compound & symmetry & case & functional & remark & density of states within about 0.2 eV of the Fermi level [states/eV per atom] \\
\hline
hexagonal diamond Sn & P63/mmc & (0001) surface, 11.3 Å film, hydrogen-capped & vdW-DF-C09 & doubtful & 0.025 \\